Computed values

a regular In-O bond near the interface of amorphous SiO2 on amorphous InGaZnO4, 1.8 Å into the amorphous InGaZnO4 from interface 1, total charge 0, reaction: In-O + H2 → In-H + H-O by HISS (remark: one path at one site in one model; not checked against measurements) → energy change from the isolated neutral site and gaseous H₂ to the initial state 0.79 eV, transition-state energy relative to the isolated neutral site and gas-phase H₂ 1.17 eV, energy change from the isolated neutral site and gaseous H₂ to the final state 1.00 eV